Computed values

Task: estimate the DFT-PBEsol result for TiNbMn2Fe2 [Cmc21] (remark: doubtful: it includes the strain energy of another functional's geometry).
Answer: ΔEf -0.20 eV/atom

Task: estimate the DFT-r2SCAN result for hafnium tin oxide (HfSnO₄) [No. 12].
Answer: mean atomic volume 13.8 Å^3/atom

Q: What does r2SCAN+D3(BJ) give for Li₂CdSiO₄ [No. 31] (remark: doubtful: it includes the strain energy of another functional's geometry)?
A: The ΔEf is -2.45 eV/atom.

Q: What does DFT-PBE give for a Ge substitutional on As (Ge_As) in Ga₃AsSb₂ [No. 156] (1 in 4)?
A: The mean density of states in a window of roughly ±0.4 eV centred on EF is 0.151 states/eV per atom.